DFT results

At the ωB97M-V//ωB97X-D3(BJ) level, the gas-phase dissociation SiH2(OiPr)⁻ → SiH(OiPr) + H⁻ (remark: not checked against measurements) shows a dissociation energy at 0 K of 2.78 eV.
According to ωB97M-V//ωB97X-D3(BJ), the gas-phase dissociation TaS⁻ → Ta⁻ + S (remark: not checked against measurements; includes a large, rough spin-orbit shift; spin-contaminated; an atom's spin-orbit lowering may be too small) has a dissociation energy at 0 K of 6.61 eV.
At the ωB97M-V//ωB97X-D3(BJ) level, the gas-phase dissociation C5Me5H⁺ → C5Me5⁺ + H (parent molecule: pentamethylcyclopentadiene) (remark: not checked against measurements) shows a dissociation energy at 0 K of 3.12 eV.
At the ωB97M-V//ωB97X-D3(BJ) level, loss of H⁻ from gaseous InH(NH2)2⁻ to give In(NH2)2 (remark: not checked against measurements) shows a dissociation energy at 0 K of 2.60 eV.
According to ωB97M-V//ωB97X-D3(BJ), the gas-phase dissociation W(CO)4(SMe2)⁺ → W(CO)3(SMe2) + CO⁺ (remark: not checked against measurements) has a dissociation energy at 0 K of 9.16 eV.
According to ωB97M-V//ωB97X-D3(BJ), the gas-phase dissociation AlCl(NMe2)⁻ → Al(NMe2) + Cl⁻ (remark: not checked against measurements) has a dissociation energy at 0 K of 1.46 eV.
According to ωB97M-V//ωB97X-D3(BJ), the gas-phase dissociation MoOCl⁻ → MoCl + O⁻ (remark: not checked against measurements; unsure, as CCSD(T) disagrees; a ground state's spin is unsure) has a dissociation energy at 0 K of 6.11 eV.
At the ωB97M-V//ωB97X-D3(BJ) level, the reaction LuOF⁺(g) → LuF⁺(g) + O(g) (remark: not checked against measurements) shows a dissociation energy at 0 K of 3.84 eV.
According to ωB97M-V//ωB97X-D3(BJ), the gas-phase dissociation TaF5(OMe2)⁻ → TaF4(OMe2) + F⁻ (remark: not checked against measurements) has a dissociation energy at 0 K of 3.46 eV.
At the ωB97M-V//ωB97X-D3(BJ) level, the gas-phase dissociation C2F5CN⁻ (much stretched) → CF2CF2CN⁻ + F (parent molecule: pentafluoropropionitrile) (remark: not checked against measurements) shows a dissociation energy at 0 K of 3.40 eV.
At the ωB97M-V//ωB97X-D3(BJ) level, the gas-phase dissociation SnHF2⁻ → SnHF + F⁻ (remark: not checked against measurements) shows a dissociation energy at 0 K of 3.15 eV.
According to ωB97M-V//ωB97X-D3(BJ), the reaction GeH3Br⁺(g) → GeH3⁺(g) + Br(g) (remark: not checked against measurements) has a dissociation energy at 0 K of 1.17 eV.
At the ωB97M-V//ωB97X-D3(BJ) level, TeI4⁺(g) dissociating from its rearranged geometry to TeI3⁺(g) and I(g) (remark: not checked against measurements) shows a dissociation energy at 0 K of 0.35 eV.
At the ωB97M-V//ωB97X-D3(BJ) level, the reaction SOBr2⁺(g) → SBr2⁺(g) + O(g) (remark: not checked against measurements) shows a dissociation energy at 0 K of 3.06 eV.
At the ωB97M-V//ωB97X-D3(BJ) level, gas-phase fragmentation of the TaFCl⁻ anion to TaCl⁻ and atomic fluorine (remark: not checked against measurements; includes a large, rough spin-orbit shift; a ground state's spin is unsure) shows a dissociation energy at 0 K of 6.93 eV.
According to ωB97M-V//ωB97X-D3(BJ), gas-phase fragmentation of the HfCl4(AsH3)⁻ anion to HfCl3(AsH3)⁻ and atomic chlorine (remark: not checked against measurements; a ground state's spin is unsure) has a dissociation energy at 0 K of 5.19 eV.
At the ωB97M-V//ωB97X-D3(BJ) level, the gas-phase dissociation Ta(OMe)5⁺ → Ta(OMe)4⁺ + OCH3 (remark: not checked against measurements) shows a dissociation energy at 0 K of 0.66 eV.
At the ωB97M-V//ωB97X-D3(BJ) level, Sn(O)H⁺(g) dissociating from its rearranged geometry to SnO⁺(g) and H(g) (remark: not checked against measurements) shows a dissociation energy at 0 K of 5.62 eV.
According to ωB97M-V//ωB97X-D3(BJ), the dissociation of gaseous In(OAc)2⁻ into In(OAc) and OAc⁻ (remark: not checked against measurements) has a dissociation energy at 0 K of 1.57 eV.
According to ωB97M-V//ωB97X-D3(BJ), the gas-phase dissociation RuCpMe(CO)2⁻ → RuCpMe(CO)⁻ + CO (remark: not checked against measurements) has a dissociation energy at 0 K of 0.72 eV.
According to ωB97M-V//ωB97X-D3(BJ), the gas-phase dissociation MoCl5(SH)⁺ (rearranged) → MoCl4(SH)⁺ (as loosely held pieces) + Cl (remark: not checked against measurements) has a dissociation energy at 0 K of 1.58 eV.
At the ωB97M-V//ωB97X-D3(BJ) level, gas-phase fragmentation of the AsOI2⁻ anion to AsI2⁻ and atomic oxygen (remark: not checked against measurements; a ground state's spin is unsure) shows a dissociation energy at 0 K of 5.37 eV.
At the ωB97M-V//ωB97X-D3(BJ) level, loss of Br⁻ from gaseous MnBr3⁻ to give MnBr2 (remark: not checked against measurements) shows a dissociation energy at 0 K of 2.60 eV.
According to ωB97M-V//ωB97X-D3(BJ), the fragmentation pathway [WO2H]⁺ → W(O)H + [O]⁺ (gas phase) (remark: not checked against measurements) has a dissociation energy at 0 K of 11.92 eV.